Computed values

clean (110) surface of copper, surface Cu atom (bonded to 2 H and 7 Cu; 0.2 Å above the adsorbate-free surface's top heavy atom) beside the adsorbed product of the step H2 → H* + H* (H2 dissociates at a bond to H), coverage 0.93 per nm² | r²SCAN+rVV10 (remark: the product may have lower forms) | copper–hydrogen bond length 1.64 Å | shortest Cu–Cu bond length 2.48 Å | max. Cu-Cu bond distance 2.59 Å